cassiterite (stannic oxide), N_O / HSE06 (remark: this charge state isn't settled) / d_min(N–Sn), q = +1 2.11 Å / displacement of N from the lattice site in charge state +1 0.12 Å / d_min(N–Sn), q = 0 2.11 Å / displacement of N from the lattice site in charge state 0 0.02 Å / d_min(N–Sn), q = -1 2.00 Å / displacement of N from the lattice site in charge state -1 0.01 Å